{"formula": "Y₂Ir₅B₄", "sg": "Fmmm", "xc": "DFT-r2SCAN", "density [g/cm³]": 12.97, "energy above competing phases [meV/atom]": -7, "cohesive energy [eV/atom]": 7.06, "states at Fermi level [per eV per atom]": 0.28}
{"formula": "Mn₃Ni₅Be₈", "sg": "I4/mmm", "xc": "r²SCAN+rVV10", "density [g/cm³]": 5.86, "energy above competing phases [meV/atom]": 43, "cohesive energy [eV/atom]": 4.44, "states at Fermi level [per eV per atom]": 0.50}
{"formula": "UIrSi", "sg": "Pnma", "xc": "DFT-PBEsol", "density [g/cm³]": 15.47, "states at Fermi level [per eV per atom]": 1.23}
{"formula": "K3Th2Cl9", "sg": "P63/mmc", "xc": "r²SCAN+rVV10", "density [g/cm³]": 3.37, "energy above competing phases [meV/atom]": 155, "cohesive energy [eV/atom]": 4.17}
{"formula": "cubic Rb2TiF6", "sg": "Fm-3m", "experimental value": "Rb2TiF6 (P-3m1): density 3.6 g/cm³", "xc": "r²SCAN+U", "density [g/cm³]": 3.50, "energy above competing phases [meV/atom]": 21}
{"formula": "hexagonal La₂O₃", "experimental value": "density 6.565 g/cm³ (hexagonal), cohesive energy 7.04 eV per atom", "xc": "DFT-r2SCAN", "density [g/cm³]": 6.58, "energy above competing phases [meV/atom]": -448, "cohesive energy [eV/atom]": 6.96}
{"formula": "orthorhombic Sr2Si", "sg": "Pnma", "xc": "DFT-r2SCAN", "density [g/cm³]": 3.37, "energy above competing phases [meV/atom]": -35, "cohesive energy [eV/atom]": 3.22}
{"formula": "ZrTiO4", "sg": "Pnc2", "experimental value": "ZrTiO4 (orthorhombic, Pbcn): density 5.06 g/cm³", "xc": "DFT-r2SCAN", "density [g/cm³]": 4.95, "energy above competing phases [meV/atom]": 35, "cohesive energy [eV/atom]": 7.12}
{"formula": "CsCaNi4As4", "sg": "P4/mmm", "xc": "DFT-r2SCAN", "density [g/cm³]": 5.96, "cohesive energy [eV/atom]": 3.86, "states at Fermi level [per eV per atom]": 0.63}
{"formula": "Ni₃Be₂Bi", "sg": "P4/nmm", "xc": "r²SCAN+rVV10", "density [g/cm³]": 8.67, "energy above competing phases [meV/atom]": 35, "cohesive energy [eV/atom]": 4.44, "states at Fermi level [per eV per atom]": 0.30}
{"formula": "Tl₂NiCoCl₆", "sg": "P2₁/m", "xc": "r²SCAN+U+rVV10", "density [g/cm³]": 5.29, "energy above competing phases [meV/atom]": 3}
{"formula": "Hf₄ZrTi", "sg": "P6̄m2", "xc": "DFT-PBE", "density [g/cm³]": 10.92, "energy above competing phases [meV/atom]": 24, "cohesive energy [eV/atom]": 6.16, "states at Fermi level [per eV per atom]": 0.79}